Relaxed structures from a DFT study of the etch step *Al + *OH + HBr(g) → *Al-Br + H2O(g) (HBr turning OH into H2O) on AlN(0001), with OH on three in four of the top Al atoms and H2O on the rest

They can include metastable forms, forms that only their symmetry keeps from distorting, and reference structures, such as a clean host or a free molecule. Many lattices were held, and may come from another functional. Learned potentials proposed many of the starting structures, and made any amorphous part.

A slab (48 Al, 1 Br, 23 H, 48 N and 11 O atoms), relaxed in r2SCAN+rVV10 with the first 57 atoms held:
131
Lattice="10.7517 0 0 -5.3759 9.3113 0 0 0 25" pbc="T T F"
H 1.787 0.009 6.001
H -0.886 1.552 6
H 1.787 3.095 6.001
H 7.163 3.113 6
H 4.49 4.656 6.001
H 1.787 6.216 6.001
H 7.163 6.198 6.001
H -0.886 7.76 6.001
H 1.787 9.302 6.001
N 7.169 0.002 7.023
N 4.48 1.552 7.023
N 9.854 1.552 7.022
N 1.793 3.105 7.023
N 7.169 3.102 7.023
N -0.896 4.656 7.023
N 4.478 4.656 7.023
N -3.583 6.209 7.023
N 1.793 6.206 7.023
N -0.898 7.76 7.023
N 4.48 7.759 7.023
N -3.583 9.31 7.023
Al 3.62 0.064 7.588
Al 0.896 1.552 7.617
Al 6.199 1.552 7.587
Al 3.621 3.04 7.587
Al -1.755 3.167 7.588
Al 0.823 4.656 7.587
Al 6.272 4.655 7.617
Al -1.755 6.144 7.587
Al 3.62 6.271 7.587
Al 0.896 7.76 7.617
Al 6.199 7.759 7.588
Al 3.621 9.248 7.588
N 3.584 0 9.482
N 8.96 0 9.482
N 0.896 1.552 9.482
N 6.272 1.552 9.482
N -1.792 3.104 9.482
N 3.584 3.104 9.482
N 0.896 4.656 9.482
N 6.272 4.656 9.482
N -1.792 6.207 9.482
N 3.584 6.207 9.482
N -4.48 7.759 9.482
N 0.896 7.759 9.482
Al 1.792 0 10.071
Al 7.168 0 10.071
Al -0.896 1.552 10.071
Al 4.48 1.552 10.071
Al 1.792 3.104 10.071
Al 7.168 3.104 10.071
Al -0.896 4.656 10.071
Al 4.48 4.656 10.071
Al -3.584 6.207 10.071
Al 1.792 6.207 10.071
Al -0.896 7.759 10.071
Al 4.48 7.759 10.071
N 1.782 0.01 11.943
N 4.484 1.554 11.95
N 9.846 1.558 11.945
N -3.578 6.197 11.946
N 4.483 7.755 11.94
N 1.796 3.107 11.957
N 7.165 3.11 11.952
N -0.883 4.652 11.963
N 4.484 4.654 11.951
N 1.787 6.211 11.961
N -0.898 7.76 11.956
N 1.789 9.303 11.953
Al 3.575 0.01 12.545
Al 6.274 7.751 12.543
Al 0.881 1.564 12.556
Al 6.277 1.554 12.564
Al 3.592 3.103 12.579
Al 8.952 3.109 12.576
Al 0.908 4.655 12.599
Al 6.269 4.657 12.585
Al -1.789 6.197 12.564
Al 3.589 6.207 12.567
Al 0.891 7.758 12.575
Al 3.59 9.304 12.551
N 3.55 0.01 14.422
N 6.287 1.544 14.444
N 0.857 1.562 14.424
N 3.593 6.214 14.436
N -4.462 7.751 14.407
N 3.589 9.291 14.42
N 3.605 3.091 14.462
N 8.946 3.119 14.464
N 0.927 4.654 14.51
N 6.271 4.667 14.463
N -1.774 6.195 14.451
N 0.869 7.768 14.473
Al 1.753 0.007 14.961
Al 7.183 -0.001 15.005
Al -0.929 7.769 14.993
Al 4.49 1.53 15.065
Al 9.819 1.544 15.053
Al 1.813 3.061 15.084
Al 7.147 3.112 15.095
Al -0.881 4.647 15.067
Al 4.476 4.668 15.081
Al -3.582 6.214 15.069
Al 1.82 6.232 15.088
Al 4.503 7.754 15.056
O 1.53 0.051 16.787
O 4.559 1.148 16.787
O 9.55 1.379 16.778
O 1.82 2.641 16.789
O 6.861 3.122 16.825
O 4.343 4.781 16.823
O -3.471 6.46 16.809
O 1.949 6.573 16.811
O -1.162 7.918 16.812
O 4.724 7.896 16.803
O 2.008 9.107 16.824
H 2.048 8.082 17.015
H -4.721 8.882 17.013
H 8.238 0.234 17.099
H 1.538 1.025 17.057
H -2.022 7.489 17.087
H -1.109 8.911 17.05
H 5.025 7.066 17.2
H 5.298 1.562 17.254
H -0.918 2.11 17.342
H 5.042 4.314 17.3
H -3.227 5.678 17.319
H 2.656 6.092 17.265
H 7.606 2.955 17.409
H 2.469 3.07 17.357
Br -0.849 4.615 17.426
